| Formula | Functional | Remark | ΔE_rxn (electronic) [eV] | ΔG_rxn (200 °C, each gas at 1 bar) [eV] | ΔG_rxn (300 °C, each gas at 1 bar) [eV] | ΔG_rxn (400 °C, each gas at 1 bar) [eV] |
|---|---|---|---|---|---|---|
| the reaction 1/2 [NiCl2]2(g) + 1/3 B2H6(g) → Ni(s) + 2/3 BCl3(g) + H2(g) | optB88-vdW//rev-vdW-DF2 | this method missed its lab check, putting depositions too far uphill | -1.72 | -2.11 | -2.16 | -2.22 |